Computed values

1. AlIn7P3As2Sb3 (space group Pm): HSE06+D3(BJ) (remark: doubtful: it includes the strain energy of another functional's geometry) formation energy referenced to the Pm phases of In8P3As2Sb3 and Al8P3As2Sb3 -3.820 meV/atom
2. Al5In3P3As2Sb3 (space group Pm): LDA (remark: doubtful: it includes the strain energy of another functional's geometry) formation energy referenced to the Pm phases of In8P3As2Sb3 and Al8P3As2Sb3 13.22 meV/atom